At the ωB97M-V/SMD//B3LYP-D4 level, the first intermediate in the cleavage of the Al–Sb bond of the AlSb cluster model Al(OH)2(H2O)-SbH2 by H3PO4 in aqueous solution (3 further explicit waters, etchant at 1 mol/L, a path on which the metal first binds the new group; at this point: with the bond whole and a new group other than water on the metal) shows a Wiberg bond order (WBO) of the aluminum–antimony bond to the leaving group of 0.74 and a net atomic charge of the leaving Sb from IAO population analysis of -0.16 e.